Simulation summary

Crystal & Space group & Method & Remark & Calculated bandgap energy [eV] \\
\hline
Ba2DyPaS6 (barium dysprosium protactinium sulfide) & No. 14 & HSE & 4f levels left out & 3.1 \\
KBa3RhO6 (potassium barium rhodium oxide) & No. 167 & HSE & - & 1.3 \\
V-Mo compound V5Mo3 & No. 65 & r²SCAN & - & 0.0 \\
Na3PuHf2Te6 (sodium plutonium hafnium telluride) & No. 12 & r²SCAN+rVV10 & - & 0.0 \\
C12H15ClN2OS & No. 2 & HSE & - & 4.9 \\
PdAsO4 & No. 15 & r²SCAN & - & 0.3 \\
C17H15BrO3 & No. 2 & HSE & - & 2.5 \\
LiTlUSe3 (lithium thallium uranium selenide) & No. 63 & HSE & - & 2.1 \\
CaNi4O8 (calcium nickel oxide) & No. 166 & HSE & - & 1.8 \\
RbTlBe2F8 (rubidium thallium beryllium fluoride) & No. 12 & HSE & - & 5.3 \\
KRaVS4 (potassium radium vanadium sulfide) & No. 11 & HSE & - & 2.5 \\
C10H5BrO3 & No. 2 & HSE & - & 3.5 \\
VFeCoGe (vanadium iron cobalt germanide) & No. 216 & HSE & - & 0.0 \\
TbMnInBr6 (terbium manganese indium bromide) & No. 163 & r²SCAN+U+rVV10 & 4f levels left out & 3.1 \\
Gd3TaO7 & Pnma & HSE & - & 5.1 \\
Mg-Ag-Au compound Mg2AgAu3 & No. 123 & r²SCAN & - & 0.0 \\